Computed values

hybrid DFT (HSE06) run on intermetallic Y3Pt2Zn9 [#12], neutral vacant zinc site (9-fold site), 28-atom cell finished: density of states within about 0.4 eV of the Fermi level = 0.415 states/eV per atom
PET-OMat-S+D3(BJ) (machine-learned potential) run on K3BiAs6Se12 [#147], neutral selenium interstitial, 44-atom cell, from the pure elements finished: defect formation energy = 0.71 eV